SiCl4 on bare alpha-MoO3(010), coverage 0.77 per nm², intact by r2SCAN+rVV10 (remark: not checked against measurements) → adsorption energy (negative if bound) -0.34 eV
wurtzite AlN co-doped with Zn (8.33% of cation sites) and Ti (8.33% of cation sites), (0001) film at -2% biaxial strain, one quasi-random Al40Zn4Ti4N48 cell, single domain by LDA (remark: the same calculation in r2SCAN+rVV10 missed its lab check) → piezoelectric constant d33,f of a clamped film (along its normal) 3.80 pm/V
3C-SiC (space group F-43m) with 1.56% of the C atoms replaced by Bi (7.6×10²⁰ cm⁻³), periodic array of neutral dopants, at the undoped r2SCAN lattice, no spin-orbit coupling by LAK on r2SCAN geometries (remark: not checked against measurements; the valence band edge is ill-defined) → theoretical mean energy of the Bi p level in the gap (above the valence band edge) 0.33 eV, theoretical bottom of the Bi p level in the gap (above the valence band edge) -0.15 eV, theoretical top of the Bi p level in the gap (above the valence band edge) 0.61 eV, filling of the Bi p level in the gap 100 %, share on Bi of the Bi p level in the gap 28 %
substitutional F at the O site in amorphous Ga2O3, at an O site originally bonded to Ga at 1.81 Å, Ga at 1.89 Å, Ga at 1.90 Å by HISS (remark: a learned potential made the glass; not checked against measurements; one site in one model; the ion has left its site, so it's more like an interstitial near a neutral vacancy) → transition level below conduction band (+1/-1) 0.55 eV
amorphous InGaZnO4 (cooled at 270 K/ps), In atom (bonded to 5 O; 3.11 Å from the defect) at an O vacancy holding one H (charge +1; as H on metal; the missing O was bonded to 2 In and 1 Ga; nearest metals Ga at 1.9 Å, In at 2.3 Å, In at 2.6 Å, Zn at 2.8 Å and In at 3.1 Å) by LAK on r2SCAN geometries (remark: such values missed their lab check, which had only other elements; a learned potential made the glass; the sign means little, as η is near 1) → quadrupole coupling C_Q of ¹¹⁵In 411 MHz
aqueous half-reaction [VOCl(OH)(H2O)2] + e⁻ ⇌ [VCl(OH)3(H2O)]⁻ by ωB97M-V/C-PCM//B3LYP-D4 with no outer waters and a literature proton hydration energy (remark: the same calculation in ωB97M-V/SMD missed its lab check) → standard reduction potential vs SHE 0.28 V
the gas-phase reaction Si(CH3)3(OCH3) + Si(OH)(CH3)(OSiH3)2 → Si(CH3)(OSiH3)2(OSi(CH3)3) + CH3OH, second reactant: a molecular model of a silanol beside a methyl; surface modeled: a low-k organosilicate by ωB97M-V//ωB97X-D3(BJ) → Eckart tunneling factor at the highest transition state (100 °C) 1, Eckart tunneling factor at the highest transition state (200 °C) 1, Eckart tunneling factor at the highest transition state (300 °C) 1, Eckart tunneling factor at the highest transition state (400 °C) 1
non-crystalline In–Ga–Zn oxide with [In]:[Ga]:[Zn] = 2:1:1, O atom (bonded to 4 In; 3.26 Å from the defect) at an O vacancy holding two H (charge +2; as one H on metal and a hydroxyl; the missing O was bonded to 1 In, 1 Ga and 1 Zn; nearest metals Ga at 1.8 Å, Zn at 2.1 Å, In at 2.1 Å, Ga at 3.0 Å and Zn at 3.6 Å) by LAK on r2SCAN geometries (remark: such values missed their lab check; a learned potential made the glass; includes a lasting rearrangement of the glass) → quadrupole coupling C_Q of ¹⁷O -1.23 MHz
ZnO, N–vacancy defect pair (N_O–V_Zn), charge 0, spin 1/2, about C1 symmetry, nucleus: Zn with 4 O at 1.93 to 2.07 Å, 2.9 Å from the atom with the most spin by r2SCAN on HSE06 geometries (remark: this charge is never the stable one) → quadrupole coupling eQVzz/h of ⁶⁷Zn 23.7 MHz, net spin on the atom (in its Voronoi cell) 0.003 electrons
Σ3 [1-10] (22-1)/(001) asymmetrical tilt grain boundary in bcc niobium by r²SCAN → radius of the largest interstitial hole, to the nearest nucleus 2.04 Å
gaseous BCl3(NHMe2), name: trichloro(dimethylamine)boron by CCSD(T)//ωB97X-D3(BJ) (remark: not checked against measurements; the ion is at best metastable) → anion vertical detachment energy (the anion is in loosely held pieces) 1.95 eV
cadmium-doped InAs (F-43m) with a dopant concentration of 6.6×10²⁰ atoms/cm³ (3.7% of the indium replaced), periodic array of neutral dopants, at the undoped r2SCAN+rVV10 lattice, no spin-orbit coupling by LAK on r2SCAN geometries (remark: the same calculation in HSE06 missed its lab check) → rise of the absorption edge (undoped host with as many holes in rigid bands) 0.382 eV, optical effective mass (undoped host with as many holes in rigid bands) 0.494 m_e, unscreened plasma energy (undoped host with as many holes in rigid bands) 1.35 eV
fluorinated monoclinic HfO2(-111), with 18.3 F per nm², one impact of a neutral 25 eV Ar atom, incident along the normal, aimed at a point 0.1 Å from the highest Hf atom, on a line that passes 0.54 Å from F 1.8 Å above the top and 0.10 Å from Hf at the top, slab at 0 K, depths below the host's highest atom, negative above it by r2SCAN molecular dynamics (remark: one trajectory, not a mean) → distance from the projectile to its nearest atom (at 1.2 fs) 3.22 Å, distance from the projectile to its nearest atom (at 7.1 fs) 2.58 Å, distance from the projectile to its nearest atom (at 13.1 fs) 1.97 Å, distance from the projectile to its nearest atom (at 19.7 fs) 1.57 Å, distance from the projectile to its nearest atom (at 21.4 fs) 1.58 Å, distance from the projectile to its nearest atom (at 30.5 fs) 2.27 Å
amorphous Ga-Zn oxide (Ga:Zn = 5:1), O atom (bonded to 4 Ga at 1.89 to 2.10 Å), defect-free, quenched sample 2 by r2SCAN with semicore states (remark: such values missed their lab check; a learned potential made the glass) → quadrupole coupling C_Q of ¹⁷O 3.06 MHz
a free-standing (100) film of 8 cation layers cut from tetragonal (P42/nmc) Hf0.5Zr0.5O2, indexed on a 3.6 × 3.6 × 5.2 Å cell, Hf and Zr in alternate planes, with 3 × (O replaced by 2 F) on each face per 37 Å² cell by r2SCAN+rVV10 (remark: not checked against measurements; it may have no barrier to the lower form; only metastable) → change from the bulk in the spacing between cation layers 1 and 2 (counted from the face with the higher vacuum level) 10.1 %, change from the bulk in the spacing between cation layers 2 and 3 (counted from the face with the higher vacuum level) -2.2 %, change from the bulk in the spacing between cation layers 3 and 4 (counted from the face with the higher vacuum level) 1.2 %, change from the bulk in the spacing between cation layers 4 and 5 (counted from the face with the higher vacuum level) 1.8 %, change from the bulk in the spacing between cation layers 5 and 6 (counted from the face with the higher vacuum level) -4.7 %, change from the bulk in the spacing between cation layers 6 and 7 (counted from the face with the higher vacuum level) 10.8 %
H2 adsorbed on Ru(0001) precovered with 1.3 chd per nm², 1.59 nm² cell, chd: 1,3-cyclohexadiene by rev-vdW-DF2 (remark: this method missed its lab check on clean surfaces; the search may have missed a lower arrangement of the layer) → adsorption energy (negative if bound) -0.47 eV